compound, system, method, remark, theoretical band gap [eV]
ilmenite phase of CaSnO₃, "stress-free, space group R-3", HSE06 on r²SCAN+rVV10 geometries, not checked against measurements; the ilmenite-type cell's phonons weren't tested, 4.90
"perovskite SrTiO₃:Zn,La (1 Zn_Ti + 2 La_Sr per 4 f.u.)", "lowest arrangement found, stress-free, space group P1", HSE06 on r²SCAN+rVV10 geometries, not checked against measurements, 3.33